Calculated properties

Compound & Symmetry & Theory & Remark & Ba$_{4}$Bi$_{2}$O–Sr$_{4}$Bi$_{2}$O mixing energy (I4/mmm endmembers as reference) [meV/atom] \\
\hline
Bi$_{2}$SrBa$_{3}$O & Immm, orthorhombic & DFT (LDA) & doubtful: it includes the strain energy of another functional's geometry & -15.72 \\